| Compound | Case | Method | Remark | Result |
|---|---|---|---|---|
| O vacancy near the interface of HfO2/SiO2 on the (110) surface of Si | 3.5 Å into the amorphous HfO2 from interface 2, the first interface of SiO2 with HfO2, at a site bonded to 3 Hf, Fermi level at the VBM of Si, against O2 molecules | HSE06 | one site in one model; the defect moves or rebonds away from this site; a lower structure may be missing; not checked against measurements | formation energy for a defect charge of +2 3.08 eV |
| Ru(OH) on Ru/Si-terminated RuSi(110) (CsCl prototype) | - | RPBE//rev-vdW-DF2 | the same calculation in rev-vdW-DF2 missed its lab check | formation energy referenced to solid Ru and gas-phase H2O and H2 1.11 eV |
| Ta(C2H5)I4 on Al-terminated Al3Ta(110) | - | RPBE//rev-vdW-DF2 | the same calculation in rev-vdW-DF2 missed its lab check | formation energy ΔE_f with respect to solid tantalum and gaseous CH4, HI and H2 -1.34 eV |
| one added water molecule (whole or as two hydroxyls) in amorphous Ga2O3 | at a site beside a void where it rests at charge 0 as two hydroxyls, with O bonded to Ga at 1.93 Å, Ga at 2.07 Å, Ga at 2.23 Å, and O bonded to Ga at 1.98 Å, Ga at 2.05 Å, Fermi level at the conduction band minimum, against water vapour | HISS | a learned potential made the glass; not checked against measurements, and a related check on crystals missed; without dispersion; one site in one model | energy of formation for charge state 0 -0.76 eV |
| Ta(NH2) adsorbate on an ε-TaN(10-11) slab with N termination | - | r²SCAN+rVV10//rev-vdW-DF2 | the same calculation in rev-vdW-DF2 missed its lab check | formation energy referenced to solid Ta and gas-phase NH3 and H2 -0.56 eV |
| CHCHCHCHCCHC on Ru(10-11) | - | optB88-vdW//rev-vdW-DF2 | the same calculation in rev-vdW-DF2 missed its lab check | formation energy relative to CH4(g) and H2(g) 5.58 eV |
| CH3CHCH3 adsorbed on Al-terminated γ-TiAl(110) | - | r²SCAN+rVV10//rev-vdW-DF2 | the same calculation in rev-vdW-DF2 missed its lab check; the slab's lower magnetic state isn't used | formation energy relative to CH4(g) and H2(g) 2.11 eV |
| atomic H adsorbed on Si-terminated ZrSi2(021) (axes c < a < b) | - | optB88-vdW//rev-vdW-DF2 | the same calculation in rev-vdW-DF2 missed its lab check | H2(g)-referenced formation energy -0.54 eV |
| cyclo-[CCCCHCH] on Al-terminated RuAl(100) | - | RPBE//rev-vdW-DF2 | the same calculation in rev-vdW-DF2 missed its lab check | formation energy relative to CH4(g) and H2(g) 8.34 eV |
| SiFI2 adsorbed on Si-terminated IrSi(011) (axes b < a < c) | - | optB88-vdW//rev-vdW-DF2 | the same calculation in rev-vdW-DF2 missed its lab check; some starts fell apart, so it may be short-lived | formation energy with HF(g), SiH4(g), HI(g) and H2(g) as reference species -4.51 eV |
| CH3NC(CH3)(O)O on Cu(111) | - | rev-vdW-DF2 | this method missed its lab check; some starts fell apart, so it may be short-lived | formation energy with CH4(g), NH3(g), H2O(g) and H2(g) as reference species 4.50 eV |
| interstitial O2 molecule in a-InGaZnO of composition In:Ga:Zn = 1:3:6 | E_F = E_CBM, with respect to O2(g), site bordering a void, geometry at charge 0: spin-triplet O2, both O atoms without metal bonds | r2SCAN | a learned potential made the glass; not checked against measurements, and a related check on crystals missed; without dispersion; one site in one model | energy of formation for charge state 0 0.54 eV |
| CH3CH2CH2 on Rh(111) | - | RPBE//rev-vdW-DF2 | the same calculation in rev-vdW-DF2 missed its lab check | formation energy relative to CH4(g) and H2(g) 2.77 eV |
| SiH2OC(CH3)(CHC(CH3)(O))/Mo(110) | - | optB88-vdW//rev-vdW-DF2 | the same calculation in rev-vdW-DF2 missed its lab check | formation energy with CH4(g), H2O(g), SiH4(g) and H2(g) as reference species 1.05 eV |
| O-site vacancy in amorphous quaternary In–Ga–Zn–O, In:Ga:Zn = 3:2:1 | mean over sites, E_F = E_CBM, vs. ½O2 | HSE06 (relaxed in HSE06) | a learned potential made the glass; not checked against measurements | energy of formation for charge state +2 3.09 eV |
| CH3C(C)C adsorbed on Ir(111) | - | RPBE//rev-vdW-DF2 | the same calculation in rev-vdW-DF2 missed its lab check | formation energy relative to CH4(g) and H2(g) 5.39 eV |